At the r2SCAN+rVV10 level, S4 Sn3 Sr1 (space group Cm) shows a net magnetic moment of 0.00 μB per atom. At the DFT-r2SCAN level, Cu1 S2 Zn1 (space group P3m1) shows a net magnetic moment of 0.00 μB per atom. According to DFT-r2SCAN, Ge1 O21 Sr7 Ti6 (space group R-3) has a net magnetic moment of 0.00 μB per atom. According to r2SCAN+rVV10, spinel Y₂MgTe₄ has a net magnetic moment of 0.00 μB per atom. According to r2SCAN+U+rVV10, Br1 Ca2 Fe1 O3 (space group P4/nmm) has a net magnetic moment of 0.00 μB per atom. At the DFT-PBE level, In5 Lu3 (space group Cmcm) shows a net magnetic moment of 0.00 μB per atom. According to DFT-r2SCAN, Na2O (space group Fm-3m) has a net magnetic moment of 0.00 μB per atom. At the r2SCAN+rVV10 level, indium fluoride (space group R-3c) shows a net magnetic moment of 0.00 μB per atom. According to DFT-r2SCAN, Cu2 In1 Tb2 (space group P4/mbm) (remark: 4f moments left out) has a net magnetic moment of 0.00 μB per atom. At the DFT-r2SCAN level, Ba1 S1 Sc1 Sn1 (space group Cmcm) shows a net magnetic moment of 0.00 μB per atom. According to r2SCAN+rVV10, Te8 Zr11 (space group P2/m) has a net magnetic moment of 0.00 μB per atom. At the r2SCAN+rVV10 level, Pt2In3 (space group P-3m1) shows a net magnetic moment of 0.00 μB per atom. According to r2SCAN+rVV10, Se7 Si3 Te3 Tl8 (space group P-1) has a net magnetic moment of 0.00 μB per atom. At the DFT-r2SCAN level, Ca1 O3 Po1 (space group R-3) shows a net magnetic moment of 0.00 μB per atom. According to r2SCAN+rVV10, Cs1 Cu1 O4 Y2 (space group P-6m2) has a net magnetic moment of 0.00 μB per atom. At the DFT-r2SCAN level, HoOF (space group P-43m) (remark: 4f moments left out) shows a net magnetic moment of 0.00 μB per atom.